Calculated properties

DFT-r2SCAN predicts that Zr4Ir7Ga6 (space group Im-3m, cubic) has a ΔHf of -0.81 eV per atom. DFT-r2SCAN gives TiVMoZn (space group P4mm, tetragonal) an elastic constant C11 of 239 GPa, an elastic constant C12 of 127 GPa, an elastic constant C13 of 107 GPa, an elastic constant C33 of 209 GPa, an elastic constant C44 of 39.0 GPa and an elastic constant C66 of 56.8 GPa.